First-principles data

| Formula | Case | Theory | Remark | Result |
|---|---|---|---|---|
| amorphous InGaZnO$_4$ with a low mass density of 5.53 g cm⁻³ | Zn atom (bonded to 5 O at 1.90 to 2.48 Å), pristine, quenched model 2 | HSE06 on r2SCAN geometries | such values missed their lab check; a learned potential made the glass | quadrupole coupling C_Q of ⁶⁷Zn 34.1 MHz |
| dissociation of adsorbed N$_2$H$_4$ into 2 adsorbed NH$_2$ on Ir(111) at a F precoverage of 13.6 nm⁻² | slab cell with a surface area of 1.03 nm² | harmonic transition-state theory on r2SCAN+rVV10//rev-vdW-DF2 | the same calculation in rev-vdW-DF2 missed its lab check on clean surfaces' barriers; any barrier to entering the layer is left out; no saddle, and the path may rise further | log10 of the reaction probability per collision from the gas (300 °C, if the layer doesn't block it) 0.0 |